Simulation summary

* 3C-SiC, Fe(C), neutral charge state, relaxed off-site Fe, interstitial-vacancy-like configuration: r²SCAN + T-matrix and Boltzmann transport (remark: this method missed its lab check; may not be converged in the phonon mesh) lattice heat conductivity for 1 × 10¹⁷ defects per cubic centimetre at room temperature 502 W/(m K), phonon heat conductivity for 1 × 10¹⁸ defects per cubic centimetre at room temperature 481 W/(m K), lattice thermal conductivity at room temperature for a defect concentration of 1 × 10¹⁹ cm⁻³ 372 W/(m K), κ_L at room temperature with 1 × 10²⁰ defects/cm³ 182 W/(m K)